orthorhombic Ba2YTaF12 (C222) by LDA -> energy of formation -4.10 eV per atom
trigonal Cd3S2Te (P3m1) by PBE -> energy of formation -0.55 eV per atom
AlB3P4 (P-6m2) by LDA -> energy of formation 0.42 eV per atom
monoclinic Ge2InSb3Te4Se4 (Cm) by PBEsol -> energy of formation -0.11 eV per atom
monoclinic ordered In0.625Ga0.125Al0.25P0.75Sb0.25 (Pm) by PBEsol -> energy of formation -0.19 eV per atom
hexagonal VTaC2 (P-6m2) by MS2 -> energy of formation -0.34 eV per atom
hexagonal AgNiZn (P-62m) by r2SCAN -> energy of formation 0.13 eV per atom
hexagonal GeC (P-6m2) by PET-MAD-S 1.6 (machine-learned potential) (remark: doubtful: it includes the strain energy of another functional's geometry) -> energy of formation 1.66 eV per atom
Na3AsS3 (R3c) by SevenNet-0 (machine-learned potential) -> energy of formation -0.85 eV per atom
GeSi2O6 (C222) by RPBE (remark: doubtful: it includes the strain energy of another functional's geometry) -> energy of formation -2.01 eV per atom
cubic PbZrO3 (Pm-3m) by LDA -> energy of formation -2.72 eV per atom
monoclinic HfZrCN (P2/m), relaxed from P2/m polymorph 1 by PBEsol -> energy of formation -1.53 eV per atom
hexagonal ScNi5 (P6/mmm) by SevenNet-l3i5 (machine-learned potential) -> energy of formation -0.30 eV per atom
trigonal ordered W0.375Mo0.625N (P3m1) by PBE -> energy of formation -0.35 eV per atom
Ga4TeSe2S (P3m1) by r2SCAN (remark: doubtful: it includes the strain energy of another functional's geometry) -> energy of formation -0.60 eV per atom
GaAlO3 (Pm-3m) by PBEsol -> energy of formation -1.66 eV per atom
Mn3NiN (Pm-3m) by RPBE (remark: doubtful) -> energy of formation -0.14 eV per atom
trigonal SnPb3C2Ge2 (P3m1) by r2SCAN+SOC (remark: doubtful: it includes the strain energy of another functional's geometry) -> energy of formation 0.93 eV per atom
orthorhombic ordered YRuGe0.5Si0.5 (Pmn21) by RPBE (remark: doubtful: it includes the strain energy of another functional's geometry) -> energy of formation -0.74 eV per atom
NiCo2Si (Fm-3m) by PET-OMat-S (machine-learned potential) -> energy of formation -0.29 eV per atom
Ga3AlN4 (P3m1) by PET-OMAD-S (machine-learned potential) -> energy of formation -0.83 eV per atom
BaSrOS (R3m) by revTPSS (remark: doubtful: it includes the strain energy of another functional's geometry) -> energy of formation -2.32 eV per atom
tetragonal SiZrO4 (P-4m2) by PBEsol -> energy of formation -2.67 eV per atom [experiment: SiZrO4 (phase not stated): formation enthalpy = -2033.4 kJ/mol (298 K)]
tetragonal ordered Sn0.5Si0.5Se2 (I-4) by PBE -> energy of formation -0.38 eV per atom